Calculated properties

crystal & space group & functional & result \\
\hline
zinc cadmium mercury selenide (ZnCd2HgSe4) & Pmm2 & PET-OMAD-S+D3(BJ) (machine-learned potential) & G_H 16.16 GPa; modulus of elasticity (Hill average) 44.38 GPa; Poisson's ratio (Voigt–Reuss–Hill average) 0.373; longitudinal sound speed in the polycrystalline material 3.511 km s⁻¹; transverse elastic wave velocity in the polycrystal 1.580 km s⁻¹; elastic Debye temperature θ_D 179.4 K \\
zirconium lead oxide (ZrPbO4) & I-4m2 & PET-OMat-S+D3(BJ) (machine-learned potential) & G_H 21.83 GPa; modulus of elasticity (Hill average) 62.36 GPa; elastic stiffness coefficient c11 239.5 GPa; elastic stiffness coefficient c12 88.71 GPa; elastic stiffness coefficient c13 117.7 GPa; elastic stiffness coefficient c33 184.3 GPa \\
Cd2S2Se2Ti & Fmm2 & PET-OMAD-S (machine-learned potential) & G_H 10.67 GPa; modulus of elasticity (Hill average) 27.74 GPa; Poisson's ratio (Voigt–Reuss–Hill average) 0.300; longitudinal sound speed in the polycrystalline material 2.895 km s⁻¹; transverse elastic wave velocity in the polycrystal 1.546 km s⁻¹; elastic Debye temperature θ_D 172.9 K \\
ruthenium palladium nickel silicide (RuPdNi2Si8) & P4/mmm & PET-OMat-S (machine-learned potential) & G_H 30.04 GPa; modulus of elasticity (Hill average) 84.39 GPa; elastic stiffness coefficient c11 170.5 GPa; elastic stiffness coefficient c12 133.1 GPa; elastic stiffness coefficient c13 136.2 GPa; elastic stiffness coefficient c33 175.6 GPa \\
CaMgIn2 & Fm-3m & LDA & G_H 21.39 GPa; modulus of elasticity (Hill average) 55.67 GPa; elastic stiffness coefficient c11 65.84 GPa; elastic stiffness coefficient c12 37.13 GPa; elastic stiffness coefficient c44 27.95 GPa; Poisson's ratio (Voigt–Reuss–Hill average) 0.301 \\
otavite (cadmium carbonate) & R-3c & r2SCAN & G_H 36.35 GPa; modulus of elasticity (Hill average) 97.95 GPa; elastic stiffness coefficient c11 195.4 GPa; elastic stiffness coefficient c12 101.1 GPa; elastic stiffness coefficient c13 82.31 GPa \\
zinc-blende beryllium selenide & - & PET-OMAD-S (machine-learned potential) & G_H 51.32 GPa; modulus of elasticity (Hill average) 125.6 GPa; elastic stiffness coefficient c11 124.0 GPa; elastic stiffness coefficient c12 51.49 GPa; elastic stiffness coefficient c44 64.80 GPa; largest normal-mode wavenumber at the simulation cell's Brillouin-zone center 601.7 cm⁻¹ \\
intermetallic ZrCuSn & P63mc & PET-OMAD-S (machine-learned potential) & G_H 64.42 GPa; modulus of elasticity (Hill average) 161.7 GPa; elastic stiffness coefficient c11 202.5 GPa; elastic stiffness coefficient c12 84.45 GPa; elastic stiffness coefficient c13 68.58 GPa; elastic stiffness coefficient c33 153.9 GPa \\
SbSc2Se & P-6m2 & PET-MAD-S 1.6 (machine-learned potential) & G_H 46.63 GPa; modulus of elasticity (Hill average) 116.0 GPa; elastic stiffness coefficient c11 118.2 GPa; elastic stiffness coefficient c12 38.41 GPa; elastic stiffness coefficient c13 58.19 GPa; elastic stiffness coefficient c33 143.0 GPa \\
Sc2SeTe & R-3m & PET-OMat-S (machine-learned potential) & G_H 33.05 GPa; modulus of elasticity (Hill average) 85.66 GPa; elastic stiffness coefficient c11 107.4 GPa; elastic stiffness coefficient c12 45.93 GPa; elastic stiffness coefficient c13 52.78 GPa; elastic stiffness coefficient c33 112.5 GPa \\
lanthanum nickel ruthenium silicide (LaNiRuSi2) & I-4m2 & MACE-MPA-0 (machine-learned potential) & G_H 59.88 GPa; modulus of elasticity (Hill average) 153.2 GPa; elastic stiffness coefficient c11 187.5 GPa; elastic stiffness coefficient c12 75.16 GPa; elastic stiffness coefficient c13 89.64 GPa; elastic stiffness coefficient c33 157.0 GPa \\
calcium mercury fluoride (CaHg3F8) & Pm-3m & r2SCAN & G_H 24.69 GPa; modulus of elasticity (Hill average) 68.55 GPa; largest normal-mode wavenumber at the simulation cell's Brillouin-zone center 380.9 cm⁻¹; ΔH_mix relative to CaF2 (Fm-3m) and HgF2 (Fm-3m) 0.287 meV per atom; Poisson's ratio (Voigt–Reuss–Hill average) 0.388; longitudinal sound speed in the polycrystalline material 4.173 km s⁻¹ \\